Computed values

## AlAs3GaIn (P63mc)
PET-OMat-S (machine-learned potential) results
average volume per atom: 25.6 Å^3/atom

## MoS2Se6W3 (P3m1), (0001) biaxial strain, ε = +0.75%
PET-OMat-S+D3(BJ) (machine-learned potential) results
strain-induced change in total energy: 1.544 meV atom⁻¹
mean biaxial stress (tension positive): 1.696 GPa

## AlInO6SnSr (R3), ε_biax = +2% in the (11-20) plane, all other strains zero
HSE06 results
computed lowest direct bandgap: 4.368 eV

## Ta2PdSb3 (P-4m2), on the lattice of Zr2PdSb3
HSE06 results
remark: without LO-TO splitting
maximum zone-center phonon frequency (no LO-TO splitting): 160 cm-1

## Cu3PSSe3 (Cm)
r²SCAN+D4+SOC results
heat of formation: -0.25 eV atom⁻¹

## Ta6C5 (C2/m), +1% biaxial strain in the (001) plane
HSE06 results
computed band gap E_g: 0.00 eV

## AgBrI5Sr (P1)
SOGGA results
average volume per atom: 39.8 Å^3/atom

## Ge2NbV2Zr (P4mm)
r2SCAN results
out-of-plane (c-axis) ρλ product: 35.54 10⁻¹⁶ Ω m²